Computed values

crystal & symmetry & theory & net magnetic moment μ [μB/atom] \\
\hline
MoVAgTeO$_8$ & P2$_1$/c & r²SCAN & 0.00 \\
CdSr$_2$S$_2$F$_2$ & P4$_2$/nmc & r²SCAN & 0.00 \\
YSeF & Cmcm & HSE06 & 0.00 \\
LaHfTaO6 & Pna21 & r²SCAN & 0.00 \\
ZrCs$_2$Te$_3$O$_{12}$ & P4$_3$32 & r²SCAN & 0.00 \\
HfV$_2$O$_7$ (hafnium vanadate) & C2/c & r²SCAN & 0.00 \\
CsAgZrSe2S & Cmcm & r²SCAN & 0.00 \\
PbRb$_2$Br$_4$ & Pbam & r2SCAN+rVV10 & 0.00 \\